With HSE06 on r²SCAN+rVV10 geometries, we obtain for Mg and Hf co-doped wurtzite GaN (16.7% and 16.7% of cation sites, respectively) ((0001) film, +2% biaxial strain, one Ga32Mg8Hf8N48 SQS) (remark: this method missed its lab check) a theoretical VBM–CBM gap (counting any defect levels) of 2.8 eV.

With HSE06 on r²SCAN+rVV10 geometries, we obtain for the antipolar Pbca phase of ZrO2 with Al substituted on 6.25% of the cation sites and 1.56% of the O sites vacant for charge compensation (in-plane lattice fixed to the polar phase's (111) plane at +3% biaxial strain, most stable orientation of this phase, one Zr30Al2O63 special quasirandom structure) (remark: not checked against measurements) a theoretical VBM–CBM gap (counting any defect levels) of 5.2 eV.

With HSE06 on r²SCAN+rVV10 geometries, we obtain for perovskite SrZrO3 with 6 Ba for Sr in 8 formula units (one quasi-random cell, stress-free, space group P21/m) (remark: not checked against measurements; its symmetry isn't settled) a theoretical VBM–CBM gap of 4.9 eV.

Calculations on the tetragonal (P42/nmc) phase of HfO2 doped with Nd on 18.8% of cation sites, with 4.69% of the O sites vacant for charge compensation (relaxed lattice parameters and positions (zero stress), one Hf26Nd6O61 SQS, no configurational averaging) with r²SCAN+rVV10 (remark: not checked against measurements; the tetragonal cell is distorted, and is tetragonal only on average; nearer to cubic than to tetragonal; 4f levels left out) yield a theoretical VBM–CBM gap (counting any defect levels) of 4.4 eV.

With LDA, we obtain for polar orthorhombic (Pca21) HfO2 with Sr on 6.25% of the cation sites and compensating vacancies on 3.12% of the O sites ((111) film at +2% biaxial strain, one quasi-random Hf30Sr2O62 cell) (remark: not checked against measurements; the polar phase is strongly distorted) a theoretical VBM–CBM gap (counting any defect levels) of 3.9 eV.

Calculations on Hf0.5Zr0.5O2 in the tetragonal P42/nmc phase (in-plane lattice fixed to the polar phase's (111) plane at +1% biaxial strain, most stable orientation of this phase, one Hf16Zr16O64 special quasirandom structure) with LDA (remark: not checked against measurements) yield a theoretical VBM–CBM gap of 4.2 eV.

With PBEsol, we obtain for a superlattice of alternating rutile TiO2 and SiO2 layers in the (100) orientation (1 and 1 cation planes in turn, stress-free, space group Cmmm) (remark: not checked against measurements) a theoretical VBM–CBM gap of 1.1 eV.

Calculations on anatase-phase TiO2 in which hafnium replaces 1 of the titanium atoms in 8 formula units ((001) layer biaxially strained by 0%, P-42m space group) with DD-PBE0 on r²SCAN+rVV10 geometries (remark: not checked against measurements) yield a theoretical VBM–CBM gap of 3.6 eV.

With HSE06 on r²SCAN+rVV10 geometries, we obtain for the antipolar Pbca phase of Hf0.5Zr0.5O2 with Sc substituted on 6.25% of the cation sites and 1.56% of the O sites vacant for charge compensation (in-plane lattice fixed to the polar phase's (001) plane at +3% biaxial strain, most stable orientation of this phase, one Hf15Zr15Sc2O63 special quasirandom structure) (remark: not checked against measurements) a theoretical VBM–CBM gap (counting any defect levels) of 5.1 eV.

Calculations on antipolar orthorhombic (Pbca) HfO2 with Si on 6.25% of the cation sites (clamped to the polar phase's (001) plane at -1% biaxial strain, in its own lowest orientation, one quasi-random Hf30Si2O64 cell) with r²SCAN+rVV10 (remark: not checked against measurements) yield a theoretical VBM–CBM gap (counting any defect levels) of 4.4 eV.

With RPBE//rev-vdW-DF2, we obtain for NbI3 (space group P63/mcm) (remark: has imaginary modes; open d shells are described poorly without a U; on a k-mesh that can miss the band edges) a theoretical VBM–CBM gap of 0.0 eV.

With r²SCAN+rVV10, we obtain for (La, H) co-doped rutile TiO2 (1 Ti-site La and 1 interstitial H in 8 f.u.) (stress-free P1 structure, lowest-energy arrangement identified) (remark: not checked against measurements; the rutile cell is partly reconstructed) a theoretical VBM–CBM gap of 3.0 eV.

Calculations on a rutile TiO2 supercell (8 formula units) containing 1 oxygen vacancy and 2 La substituting for Ti (film orientation: (101), in-plane lattice: clamped to MoO2, space group: P1, configuration: lowest in energy found) with DD-PBE0 on r²SCAN+rVV10 geometries (remark: not checked against measurements; the rutile cell is probably only metastable; the rutile cell is partly reconstructed; for one orientation of the dopants) yield a theoretical VBM–CBM gap of 4.7 eV.

Calculations on the head-to-tail 90° domain wall on the (011) plane in Pca21 Hf0.75Zr0.25O2 (a twin that exchanges b and c, by the operation (a,c,b), cations ordered with one Zr in each 12-atom cell) with HSE06 on r²SCAN+rVV10 geometries (remark: not checked against measurements) yield a theoretical VBM–CBM gap (of a single domain, on the supercell's k-mesh) of 5.8 eV, a theoretical VBM–CBM gap (with the walls, on the supercell's k-mesh) of 5.8 eV, a VBM shift relative to a single domain of 0.06 eV, a conduction band edge energy referenced to the single-domain conduction band edge of 0.00 eV and a size of the potential step across the wall of 0.14 eV.

With r²SCAN+rVV10, we obtain for the 180° domain wall on (110) in polar orthorhombic (Pca21) Hf0.5Zr0.5O2 (with the tetragonal pattern reversed and the polar layers in register, cations ordered in planes that alternate along a) (remark: not checked against measurements) a theoretical VBM–CBM gap (of a single domain, on the supercell's k-mesh) of 4.6 eV, a theoretical VBM–CBM gap (with the walls, on the supercell's k-mesh) of 4.6 eV, a VBM shift relative to a single domain of -0.02 eV and a conduction band edge energy referenced to the single-domain conduction band edge of -0.05 eV.

Calculations on gadolinium- and gallium-doped Pca2_1 Hf0.5Zr0.5O2 with the two dopants on 6.25% and 6.25% of the cation sites respectively and 3.12% of the O sites vacant for charge compensation (relaxed lattice parameters and positions (zero stress), one Hf14Zr14Gd2Ga2O62 SQS, no configurational averaging) with HSE06 (remark: not checked against measurements; 4f levels left out) yield a theoretical VBM–CBM gap (counting any defect levels) of 5.4 eV.